Computed values

hexagonal silver nickelate (space group P6_3/mmc), neutral Ni vacancy (VNi), 32-atom supercell / r²SCAN / mean outward shift of the defect site's first shell of neighbours 0.099 Å
Cd3ZnSn2O8 (space group Imm2), neutral Zn-on-Cd antisite (6-fold site), 28-atom cell / r²SCAN / mean outward shift of the defect site's first shell of neighbours -0.125 Å / largest shift of a host atom 0.155 Å
Y3Ir7B2 (space group C2/m), neutral B vacancy, 36-atom cell / r²SCAN / mean outward shift of the defect site's first shell of neighbours 0.014 Å / largest shift of a host atom 0.156 Å
CoCu6Al (space group P4/mmm), neutral Co vacancy (VCo), 32-atom supercell / r²SCAN / mean outward shift of the defect site's first shell of neighbours -0.024 Å / largest shift of a host atom 0.036 Å
vanadium(III) oxyfluoride (VOF) (space group P4_12_12), neutral F vacancy (Vac_F), 24-atom supercell / r²SCAN / mean outward shift of the defect site's first shell of neighbours 0.005 Å / largest shift of a host atom 0.099 Å
Hf4Nb2C3N3 (space group P2/m), neutral Nb vacancy (VNb) (next to 4 C and 2 N), 24-atom supercell / r²SCAN / mean outward shift of the defect site's first shell of neighbours 0.071 Å / largest shift of a host atom 0.095 Å
Ca3Au2Zn2Sb4 (space group P-3m1), neutral Ca vacancy (VCa) (12-fold site), 44-atom supercell / r²SCAN / mean outward shift of the defect site's first shell of neighbours -0.013 Å / largest shift of a host atom 0.172 Å
Ti2WNi (space group P4/mmm), neutral antisite Ni on the Ti sublattice (NiTi), 32-atom supercell / r²SCAN (remark: doubtful: a label or description may not fit the structure that was computed) / mean outward shift of the defect site's first shell of neighbours -0.024 Å
CaAu4Al8Si (space group P4mm), neutral antisite Au on the Al sublattice (AuAl) (site 1 of 4), 28-atom supercell / r²SCAN / mean outward shift of the defect site's first shell of neighbours 0.083 Å / largest shift of a host atom 0.102 Å
MgHfNi4 (space group F-43m), neutral antisite Hf on the Mg sublattice (HfMg), 24-atom supercell / r²SCAN / mean outward shift of the defect site's first shell of neighbours 0.004 Å / largest shift of a host atom 0.066 Å
Ga7AlN5As3 (space group Cm), neutral antisite Ga on the As sublattice (GaAs) (site 1 of 3), 32-atom supercell / r²SCAN / mean outward shift of the defect site's first shell of neighbours -0.045 Å / largest shift of a host atom 0.156 Å
Nb2CrPt9 (space group P4/mmm), neutral Pt vacancy (VPt) (site 2 of 4), 24-atom supercell / r²SCAN / mean outward shift of the defect site's first shell of neighbours -0.039 Å / largest shift of a host atom 0.066 Å
Nb2IrRh (space group P4/mmm), neutral antisite Rh on the Ir sublattice (RhIr), 32-atom supercell / r²SCAN / mean outward shift of the defect site's first shell of neighbours 0.005 Å / largest shift of a host atom 0.039 Å
YPdBC (space group P4/nmm), neutral B vacancy (VB), 32-atom supercell / r²SCAN / mean outward shift of the defect site's first shell of neighbours 0.023 Å / largest shift of a host atom 0.073 Å
Pt3S2Se2Te2 (space group C2/m), neutral Se-on-Te antisite, 27-atom cell / r2SCAN+D3(BJ) / mean outward shift of the defect site's first shell of neighbours 0.001 Å / largest shift of a host atom 0.072 Å
YSc2Zn (space group P4mm), neutral Sc vacancy (VSc) (4-fold site), 32-atom supercell / r²SCAN / mean outward shift of the defect site's first shell of neighbours -0.492 Å / largest shift of a host atom 0.492 Å
Li6CuB4O10 (space group P1), neutral O vacancy (VO) (site 9 of 10), 42-atom supercell / PBEsol / mean outward shift of the defect site's first shell of neighbours -0.647 Å / largest shift of a host atom 1.450 Å
polonium (Po) (space group R-3m), neutral lattice vacancy (VPo), 32-atom supercell / PBEsol / mean outward shift of the defect site's first shell of neighbours 0.019 Å / largest shift of a host atom 0.046 Å
Hg2Zn4SeTe5 (space group P3m1), neutral Te vacancy (VTe) (site 1 of 5), 36-atom supercell / r²SCAN / mean outward shift of the defect site's first shell of neighbours -0.035 Å / largest shift of a host atom 1.238 Å
CuAuSn (space group F-43m), neutral antisite Sn on the Au sublattice (SnAu), 24-atom supercell / r²SCAN / mean outward shift of the defect site's first shell of neighbours -0.020 Å / largest shift of a host atom 0.083 Å
ordered NbAs0.25P0.75 (space group Pmm2), neutral Nb vacancy (VNb) (site 6 of 6), 32-atom supercell / r²SCAN / mean outward shift of the defect site's first shell of neighbours 0.004 Å / largest shift of a host atom 0.059 Å
CuMn4GaSe8 (space group I-4m2), neutral Se vacancy (VSe) (next to 1 Ga and 3 Mn), 28-atom supercell / r²SCAN / mean outward shift of the defect site's first shell of neighbours 0.013 Å / largest shift of a host atom 0.470 Å
PuAl3 (space group Pm-3m), neutral Pu vacancy, 32-atom cell / PBEsol / mean outward shift of the defect site's first shell of neighbours -0.095 Å / largest shift of a host atom 0.095 Å
Hf3CrCo8 (space group R3m), neutral Hf vacancy (VHf) (next to 12 Co, 3 Cr and 1 Hf), 36-atom supercell / r²SCAN / mean outward shift of the defect site's first shell of neighbours -0.052 Å / largest shift of a host atom 0.410 Å